Simulation summary

Task: estimate the r²SCAN+rVV10 result for the reaction HfCp(NMe2)3 → C11H22HfN3* + H* (by C-H scission; HfCp(NMe2)3 = (cyclopentadienyl)tris(dimethylamido)hafnium) at a full inhibitor layer of trichloro(propyl)silane (bound by Si(nPr)Cl3 → SiC3H7Cl2* + Cl*; 2.0 per nm²), less one molecule per cell, on Cu (111), bare (1.48 nm² supercell) (remark: an unconfirmed saddle; the inhibitors move aside, over an unknown barrier).
Answer: transition-state Bader charge of the reacting Cu atom 0.07 e, transition-state Bader charge of the reacting C atom 0.56 e and transition-state Bader charge of the reacting H atom -0.22 e